Q: What does transition-state theory on PBEsol give for a single Cu adatom at a B step (with a triangular microfacet), with Ti in every second site of its edge, of Cu(111) (remark: the same calculation in r2SCAN+rVV10 missed its lab check on barriers; the added element's arrangement is assumed)?
A: The jump rate per path parallel to the step at its foot, 25 °C is 14 s⁻¹, the jump rate per path parallel to the step at its foot, 100 °C is 2600 s⁻¹, the jump rate per path parallel to the step at its foot, 250 °C is 990000 s⁻¹ and the jump rate per path parallel to the step at its foot, 400 °C is 2.7e+07 s⁻¹.

Q: What does transition-state theory on r2SCAN+rVV10 give for a single Cu adatom at a close-packed step of Ir(100) (remark: this method missed its lab check on barriers)?
A: The jump rate per path parallel to the step at its foot, 25 °C is 270 s⁻¹, the jump rate per path parallel to the step at its foot, 100 °C is 32000 s⁻¹, the jump rate per path parallel to the step at its foot, 250 °C is 7.6e+06 s⁻¹ and the jump rate per path parallel to the step at its foot, 400 °C is 1.6e+08 s⁻¹.

Q: What does transition-state theory on r2SCAN+rVV10 give for a single Ru adatom at a close-packed step of Mo(110) (remark: this method missed its lab check on barriers; the slab's magnetism may be an artefact)?
A: The jump rate per path parallel to the step at its foot, 25 °C is 86 s⁻¹, the jump rate per path parallel to the step at its foot, 100 °C is 11000 s⁻¹, the jump rate per path parallel to the step at its foot, 250 °C is 2.7e+06 s⁻¹ and the jump rate per path parallel to the step at its foot, 400 °C is 5.8e+07 s⁻¹.

Task: estimate the transition-state theory on RPBE with PBEsol's prefactor result for a single Rh adatom at a B step (with a triangular microfacet), with Cu in every second site of its edge, of Rh(111) (remark: the same calculation in r2SCAN+rVV10 missed its lab check on barriers; the adatom is metastable, as it's lower once it enters or rearranges the surface; the added element's arrangement is assumed).
Answer: jump rate per path parallel to the step at its foot, 25 °C 650 s⁻¹, jump rate per path parallel to the step at its foot, 100 °C 51000 s⁻¹, jump rate per path parallel to the step at its foot, 250 °C 7.4e+06 s⁻¹ and jump rate per path parallel to the step at its foot, 400 °C 1.2e+08 s⁻¹

Q: What does transition-state theory on PBEsol give for a Ru(0001) B step with a triangular microfacet, Mn at every third edge position and a single Ru adatom at it (remark: the same calculation in r2SCAN+rVV10 missed its lab check on barriers; functionals disagree on its spin; the added element's arrangement is assumed)?
A: The jump rate per path parallel to the step at its foot, 25 °C is 110 s⁻¹, the jump rate per path parallel to the step at its foot, 100 °C is 12000 s⁻¹, the jump rate per path parallel to the step at its foot, 250 °C is 2.5e+06 s⁻¹ and the jump rate per path parallel to the step at its foot, 400 °C is 4.7e+07 s⁻¹.

Task: estimate the transition-state theory on PBEsol result for an isolated Cu adatom at the B-type step (triangular microfacet) on Pt(111) (remark: the same calculation in r2SCAN+rVV10 missed its lab check on barriers).
Answer: jump rate per path parallel to the step at its foot, 25 °C 6.9e+06 s⁻¹, jump rate per path parallel to the step at its foot, 100 °C 8.7e+07 s⁻¹, jump rate per path parallel to the step at its foot, 250 °C 1.6e+09 s⁻¹ and jump rate per path parallel to the step at its foot, 400 °C 7.7e+09 s⁻¹